Computed values

1. UCo2BeSi in P4/nmm: r²SCAN E_f -0.3 eV atom⁻¹
2. RaHfF6 in R-3m: r2SCAN+rVV10 E_f -4.2 eV atom⁻¹